With r2SCAN, we obtain for monoclinic TiV6Mo3 [P2_1/m] an electrons per atom (filled shells, Ti 3d) of 2.9, a band centre from the Fermi level (filled shells, Ti 3d) of -1.32 eV, an electrons per atom (filled shells, V 3d) of 3.9, a band centre from the Fermi level (filled shells, V 3d) of -1.47 eV, an electrons per atom (filled shells, Mo 4d) of 5.4 and a band centre from the Fermi level (filled shells, Mo 4d) of -2.18 eV.
Calculations on tetragonal Zr2Pd2GaBi [I-42d] with r2SCAN yield an electrons per atom (filled shells, Ga 4p) of 2.5, a band centre from the valence band top (filled shells, Ga 4p) of -1.84 eV, an electrons per atom (filled shells, Bi 6s) of 1.6, a band centre from the valence band top (filled shells, Bi 6s) of -11.68 eV, an electrons per atom (filled shells, Bi 6p) of 3.6 and a band centre from the valence band top (filled shells, Bi 6p) of -3.22 eV.
With r2SCAN, we obtain for rhombohedral SrCuAu4In2 [R-3m] an electrons per atom (filled shells, In 5p) of 2.5 and a band centre from the Fermi level (filled shells, In 5p) of -3.33 eV.
Calculations on tetragonal ZrCuGeAs [P4/nmm] with r2SCAN yield an electrons per atom (filled shells, Ge 4p) of 2.8, a band centre from the Fermi level (filled shells, Ge 4p) of -3.77 eV, an electrons per atom (filled shells, As 4s) of 1.6, a band centre from the Fermi level (filled shells, As 4s) of -12.31 eV, an electrons per atom (filled shells, As 4p) of 4.0 and a band centre from the Fermi level (filled shells, As 4p) of -4.34 eV.